Simulation summary

Q: What does HSE06 give for H interstitial near the nitrided SiO2/4H-SiC interface on the polar (0001) and (000-1) faces (0.2 Å into the amorphous SiO2 from interface 2, the C face, (000-1), of 4H-SiC against nitrided SiO2, bonded to 1 N at charge +1, bonded to 1 C at charge -1) (remark: one site in one model; includes a wider rearrangement of the stack; its rebonding leaves an atom further out short of a bond; this method missed its lab check)?
A: The Et − Ev (+1/-1), 4H-SiC is 1.64 eV, the thermodynamic charge-transition level ε(+1/-1) below the conduction-band minimum of 4H-SiC is 1.49 eV, the trap energy ET − EV for the +1/-1 transition, with respect to the a-SiO2 valence band is 3.91 eV and the trap depth below the conduction band of amorphous SiO2, +1/-1 transition is 3.56 eV.

Task: estimate the r2SCAN ΔSCF on r2SCAN+rVV10 geometries result for an O atom (bonded to C, and to Ga of the surface) of intact adsorbed HCOOH on bare (110) face of In0.5Ga0.5As (coverage 0.69 per nm²) (remark: its lab check passed, but had no case like this; the alloy is an ordered stand-in; less sure, as electrons probably drifted into a level that the hole pulls down).
Answer: BE(O 1s) relative to E_vac of the surface prior to adsorption (single-line experimental calibration) 537.81 eV

Task: estimate the r2SCAN on r2SCAN+rVV10 geometries result for the reaction Si-Si + H2S → Si-SH + H-Si of one molecule with one Si-Si bond in a-Si:H with 10 at.% H (H12Si108 model) (at one 2.39 Å bond picked for a low transition state, with the attacked Si bonded to 4 Si, and the leaving Si to 4 Si at angles of 94°, 120° and 124° to the bond) (remark: not checked against measurements; a learned potential made the glass; some cells of the glass have a lower form).
Answer: reactant complex energy with respect to the isolated molecule and the empty glass 0.35 eV

Q: What does HSE06-D3(BJ)//r2SCAN+rVV10 with a ωB97M-V cluster correction give for the reaction N-H* + ZrCp(NMe2)3 → N-Zr(NMe2)3* + CpH (first ligand exchange) on (0001)-oriented beta-Si3N4 with surface concentrations of 6.0 NH2/nm2 and 6.0 NH/nm2 (1.50 nm² cell) (remark: r2SCAN+rVV10 missed its lab check on barriers; a higher saddle may lie on the way)?
A: The energy barrier relative to the adsorbed reactants is 2.29 eV, the energy of the activated complex with the isolated reactants taken as zero is 1.45 eV, the backward activation energy from the adsorbed product complex is 1.24 eV and the effective barrier with desorption included (largest climb from any state to a later one along the reaction path) is 2.29 eV.